{"formula": "NiPtGeO5", "sg": "P-1", "xc": "r2SCAN+U", "calculated band gap [eV]": 0.56}
{"formula": "LaGa3O3", "sg": "Pc", "xc": "r2SCAN", "volume [Å³/atom]": 14.1}
{"formula": "CrRuPt4", "sg": "Pmmm", "xc": "PBEsol", "magnetic moment [μB/atom]": 0.00}
{"formula": "Sr4CoFeGa2As2O6", "sg": "P-4m2", "xc": "r2SCAN", "density [g/cm³]": 5.78, "cohesive energy [eV/atom]": 4.87}
{"formula": "ScTiSbO6", "sg": "P21/c", "xc": "r2SCAN+rVV10", "formation energy [eV/atom]": -2.88}
{"formula": "orthorhombic MnAl6", "xc": "PBEsol+DMFT at 600 K with a fixed double counting", "magnetic ions' share of the states at the poorer edge of the gap by DMFT, taken as 0 if there is no gap or a wide band sets it [%]": 0.00}
{"formula": "Tl3In2O5(OH)5", "sg": "Pmn21", "xc": "r2SCAN+rVV10", "density [g/cm³]": 7.86, "energy above competing phases [meV/atom]": 11, "cohesive energy [eV/atom]": 3.84}
{"formula": "Ca3Se4", "sg": "P-3m1", "xc": "r2SCAN", "volume [Å³/atom]": 27.8}
{"formula": "Mn3BC", "sg": "Cmcm", "xc": "r2SCAN", "shear modulus [GPa]": 127, "Young's modulus [GPa]": 308}
{"formula": "Fe3RhO6", "sg": "Cm", "xc": "r2SCAN+U", "bulk modulus [GPa]": 164}
{"formula": "NiInC", "sg": "Pm", "xc": "r2SCAN", "magnetic moment [μB/atom]": 0.00}
{"formula": "Ti4CrAl3", "sg": "P4/mmm", "xc": "r2SCAN", "formation energy [eV/atom]": -0.30}